Calculated properties

Within LDA on r2SCAN+rVV10 geometries, an MFM capacitor at V = 0 (film: Pca21 Hf0.5Zr0.5O2 (001), both electrodes: W (110)) (8 cation planes thick, ordered alloy, bcc W strained to fit the film, abrupt single-domain model, polarization relative to cubic fluorite, Ti replacing the metal in the top electrode's first plane) (remark: not checked against measurements) is found to have an up-polarity energy with respect to down polarity of 0.67 J m⁻².